| compound | space group | system | method | near-Fermi-level density of states (DOS, window half-width ≈ 0.4 eV) [states/eV per atom] | spin polarization near the Fermi level [%] | net spin magnetisation per cell [μB] | largest atomic spin magnetic moment [μB] |
|---|---|---|---|---|---|---|---|
| GaMn4CuSe8 | I-4m2 | neutral selenium vacancy (VSe) (next to 1 Cu and 3 Mn), calculated in a cell of 28 atoms | r²SCAN | 0.324 | 93.11 | 33.95 | 4.211 |